Calculated properties

Ru(PF₂)₂(PF₃)₂(a) → Ru(PF₂)₂(PF₃)(a) + PF₃(a) on the ruthenium (0001) surface
functional: harmonic transition-state theory on r²SCAN+rVV10//rev-vdW-DF2
remark: the same calculation in rev-vdW-DF2 missed its lab check on barriers
log10 of the forward rate coefficient in s⁻¹ at 200 °C: 6.6
log10 of the forward rate coefficient in s⁻¹ at 300 °C: 7.6
log10 of the forward rate coefficient in s⁻¹ at 400 °C: 8.3

Si(CH₃)₃(OH)(a) → Si(CH₃)₂(OH)(a) + CH₃(a) on the molybdenum (110) surface
functional: harmonic transition-state theory on optB88-vdW//rev-vdW-DF2
remark: the same calculation in rev-vdW-DF2 missed its lab check on barriers; the saddle is mainly another motion than the bond's breaking
log10 of the forward rate coefficient in s⁻¹ at 200 °C: 3.4
log10 of the forward rate coefficient in s⁻¹ at 300 °C: 4.7
log10 of the forward rate coefficient in s⁻¹ at 400 °C: 5.7
log10 of the reverse rate constant in s⁻¹ at 300 °C, per site at unit coverages: -0.7
reactive sticking coefficient at 300 °C (log10): -2.8

dissociation of adsorbed CH₂C(C)OH into adsorbed CHC(C)OH and H on Rh(211)
functional: harmonic transition-state theory on optB88-vdW//rev-vdW-DF2
remark: the same calculation in rev-vdW-DF2 missed its lab check on barriers
log10 of the forward rate coefficient in s⁻¹ at 200 °C: 10.2
log10 of the forward rate coefficient in s⁻¹ at 300 °C: 10.7
log10 of the forward rate coefficient in s⁻¹ at 400 °C: 11.1
log10 of the reverse rate constant in s⁻¹ at 300 °C, per site at unit coverages: 6.7